Calculated properties

tetragonal As5Ga8Sb3 (space group P-4)
functional: r2SCAN
calculated largest energy gap near the Fermi level: 0.576 eV
calculated HOMO-LUMO energy gap ΔEHL: 0.576 eV

SrHfO3 (space group R-3c), Sb substituting for Hf, 1 in 6
functional: B3PW91
calculated largest energy gap near the Fermi level: 3.256 eV
calculated HOMO-LUMO energy gap ΔEHL: 1.564 eV
net spin magnetic moment per cell: 1 μB
largest atomic spin magnetic moment: 0.355 μB
experiment: undoped SrHfO3 (cubic perovskite, Pm-3m): band gap 6.1 eV

trigonal lithium thorium bromide Li2ThBr6 (space group P-31m), two-dimensional structure, 2 layers
functional: rVV10
cleaving energy: 0.2 J m⁻²

HfZr4N4 (space group I4/m), Ta substituting for Hf, 1 in 4
functional: HSE06
density of states N(E) averaged over approximately EF ± 0.4 eV: 0.315 states/eV per atom

Zr4C2SbAs (space group P-6m2), neutral Zr-on-As antisite, 32-atom cell, from the pure elements
functional: SevenNet-0 (machine-learned potential)
energy of formation: 3.6 eV

cubic Ca-Y-Au compound Ca3YAu4 (space group Im-3m), neutral calcium vacancy defect (Vac_Ca), 32-atom cell
functional: BEEF-vdW
density of states N(E) averaged over approximately EF ± 0.4 eV: 0.674 states/eV per atom

tetragonal Ni-Ga compound NiGa5 (space group I4/mcm), gold on the nickel site (Au_Ni), 1 in 4
functional: PBEsol
remark: doubtful
ΔE_sub: 0.8 eV

MgPtAl5 (space group P4/mmm), Zn substituting for Al (11-fold site), 1 in 20
functional: r2SCAN
remark: doubtful
ΔE_sub: 0.2 eV